With LDA, we obtain for BaLaSn2O6 (P4/mmm) (remark: doubtful) an electronic DOS in a window of about ±0.2 eV centered on the Fermi energy of 0.645 states/eV per atom.